Simulation summary

* Ta5Pd2 (I4/mmm), +0.8% biaxial strain in the (001) plane: HSE06 calculated band gap E_g 0.00 eV